First-principles data

PaPuS4 in P4/mmm
functional: r2SCAN
μ_0M_s: 0.42 T
spin polarization at the Fermi level: 100 %

V5O12 in P21/c
functional: r²SCAN+U
μ_0M_s: 0.047 T

BaF3 in P21/m
functional: r2SCAN
μ_0M_s: 0.19 T

Co3IrAl4 in P4/mmm
functional: r2SCAN
μ_0M_s: 0.036 T
spin polarization at the Fermi level: 16 %